Computed values

compound, symmetry, system, method, remark, γ_surf [J m⁻²]
CoAl, C2/m, "(010) surface, 5.8 Å film", CHGNet 0.3.0 (machine-learned potential), -, 1.80
cubic ordered In0.5Ga0.5, "Pm-3m, no. 221", "(110)-oriented surface, 15.0 Å thin film", DFT-PBE, doubtful: it includes the strain energy of another functional's geometry, 0.28